Computed values

## Sn2GeSi (space group P-4m2), +3.6% biaxial strain in the (001) plane, other dimensions held
GFN1-xTB (tight binding) results
E(ε) − E(0): 29.98 meV per atom
average in-plane stress (tensile positive): 4.428 GPa

## zinc blende aluminum phosphide, -3% biaxial strain parallel to (001)
DFT-PBE results
E(ε) − E(0): 15.82 meV per atom
average in-plane stress (tensile positive): -4.177 GPa

## B2NP (space group P3m1), +0.75% biaxial strain parallel to (0001)
DFT-PBEsol results
E(ε) − E(0): 1.557 meV per atom
average in-plane stress (tensile positive): 4.006 GPa

## ω-titanium, +1.5% [11-20]/[0001] shear strain
GFN1-xTB (tight binding) results
E(ε) − E(0): 0.273 meV per atom
shear stress component: 0.303 GPa

## gallium aluminum arsenide (GaAlAs2) (space group P3m1), uniaxial strain ε = +1.2% along [0001]
revTPSS results
E(ε) − E(0): 1.385 meV per atom
applied uniaxial stress (σ > 0 for tension): 1.644 GPa

## 2H-SiC (space group P63mc), +2% biaxial strain in the (0001) plane
EDIP (force field) results
E(ε) − E(0): 12.81 meV per atom
average in-plane stress (tensile positive): 9.649 GPa

## hexagonal titanium diboride, uniaxial strain ε = +2.4% along [1-100]
PET-MAD-S 1.6 (machine-learned potential) results
E(ε) − E(0): 7.482 meV per atom
applied uniaxial stress (σ > 0 for tension): 11.58 GPa

## kotulskite (PdTe) (space group P63/mmc), +0.75% biaxial strain in the (0001) plane
MACE-MPA-0 (machine-learned potential) results
E(ε) − E(0): 0.841 meV per atom
average in-plane stress (tensile positive): 0.816 GPa